Q: What does r2SCAN on r2SCAN+rVV10 geometries give for a free-standing ZrO$_{2}$ slab (parent phase: monoclinic P21/c, orientation: (001), cation layers: 6) (2×1 cell, bare, 1 Ba_Zr + 1 V_O per 54 Å² cell, dopants in the second cation layer) (remark: the same calculation in r2SCAN+rVV10 missed its lab check; includes a lasting rearrangement of the host; the doped film is only metastable with the dopants in the middle)?
A: The segregation energy from the film's middle (negative if favorable) is -0.846 eV per Ba.